## orthorhombic strontium hydride
optB86b-vdW results
energy of formation: -0.65 eV/atom
lab value: formation enthalpy -42.3 kcal/mol (distorted PbCl2 type)